DFT results

rutile HfO2 [P42/mnm] by DFT (LDA) => energy of formation -4.07 eV per atom [measured: HfO2 (phase not stated): formation enthalpy -271 kcal/mol (298 K)]
SnGeSi2O8 [Imm2, #44] by DFT (r2SCAN) => hole mass (harmonic mean over directions) 1.351 m_e
Cd2SeTe [R3m, #160], +3% biaxial strain parallel to (0001) by hybrid DFT (HSE06) => computed smallest direct gap 0.999 eV
TaNbC [P-3m1], +1.5% biaxial strain in the (11-20) plane, other dimensions held by PET-OMat-S (machine-learned potential) => lowest optical phonon at the zone centre (negative if imaginary) 51.59 cm⁻¹